When the (100) face of AgNa2O4P (I-42m, no. 121) (t_film = 7.2 Å) is calculated with GGA-PBEsol, the calculated minimum direct band gap is 0.327 eV.
When gallium-site bismuth (Bi_Ga) in zinc-blende GaN (site fraction 1/27) is calculated with DD-r2SCANH (remark: doubtful), the calculated largest spacing between adjacent energy levels near the Fermi level is 1.508 eV. In the lab, undoped GaN (cubic, F-43m) shows a band gap of 3.3 eV.